formula, space group, case, functional, remark, result
Rb7KH2Cl2Br4, Cm, -, PET-OMat-S (machine-learned potential), -, shear modulus (Hill average) 6.06 GPa; Young's modulus (Hill average) 15.58 GPa; highest zone-centre vibration of the computed cell 454.9 cm⁻¹; energy of mixing from K4HClBr2 and Rb4HClBr2 in the P2/m structure 2.463 meV/atom; Poisson's ratio (Hill average) 0.285; longitudinal speed of sound in a polycrystal 2.672 km/s
Mo3Ni, Pm-3n, "Pd substituting for Ni, 1 in 8", r²SCAN, -, substitution energy 0.2 eV
PtV₂Te₆, -, "Sb_Te defect (next to 1 Pt and 2 V) in a sheet, 1-in-18 replacement", HSE06, -, density of states within about 0.4 eV of the Fermi level 0.205 states/eV per atom; spin polarisation near the Fermi level 12.09 %; largest spin moment on one atom 2.096 μB
BaPtGa, "P4/nmm, tetragonal", "(100) slab, 6.9 Å thin film", r²SCAN, -, density of states within about 0.2 eV of the Fermi level 0.556 states/eV per atom
ScPt₁₂Sn₃, "P4/mmm, tetragonal", "Vac_Pt⁰ defect (site 5 of 5), relative to the pure elements, supercell of 32 atoms", HSE06, doubtful: it includes the strain energy of another functional's geometry, formation energy 0.9 eV
Pd₂Au₂AgCu₂, "C2/m, monoclinic", "(001) slab, 17.7 Å thin film", r2SCAN+SOC, -, density of states within about 0.2 eV of the Fermi level 0.290 states/eV per atom
B2 PdCu, Pm-3m, -, PBEsol, "doubtful: the average over energy may be far from the value at the Fermi level itself, and can even change the other way", density of states within about 0.4 eV of the Fermi level 1.144 states/eV per atom
NbO, "Pm3̄m, cubic", "C_O defect, 1-in-12 replacement", WC, doubtful: it includes the strain energy of another functional's geometry, substitution energy 4.5 eV
Ti₇PtC₅, "Cm, monoclinic", dopants on nearby sites, HSE06, -, density of states within about 0.4 eV of the Fermi level 0.361 states/eV per atom
HfZr₂SiC₄, "P3m1, trigonal", "(112̄0) slab, 3.4 Å thin film", vdW-DF2, doubtful: it includes the strain energy of another functional's geometry, surface energy 1.1 J/m²
RhCo2Ni3Al6, Amm2, "neutral Co-on-Al antisite (next to 6 Al, 4 Co, 2 Ni and 2 Rh), 24-atom cell", HSE06, -, spin polarisation near the Fermi level 8.13 %; net spin moment of the cell 8.228 μB; largest spin moment on one atom 2.247 μB
ordered Hf₀.₂₅Zr₀.₇₅S₂, "P2/m, monoclinic", "nanosheet, 1 ML", r2SCAN+D3(BJ), -, formation energy -1.8 eV per atom
CaLa₆Te₈, "I4/mmm, tetragonal", "Ca_La⁰ defect, supercell of 30 atoms", r2SCAN+SOC, doubtful, density of states within about 0.4 eV of the Fermi level 0.428 states/eV per atom
TaPO₅, "P4/nmm, tetragonal", "Oᵢ⁰ defect, relative to the pure elements, supercell of 28 atoms", HSE06, doubtful: it includes the strain energy of another functional's geometry, formation energy 2.0 eV
Sb₄SiSe₈, "F4̄3m, cubic", -, HSE06, -, median energy of the optical transitions 3.918 eV
RbPbTlBr₆, "P312, trigonal", -, HSE06, -, formation energy -1.1 eV per atom